DFT results

Formula; Space group; System; Theory; H adsorption energy at an anion site [eV]
HfO4V; No. 13; (010) face, on: anion; r²SCAN+U; -0.91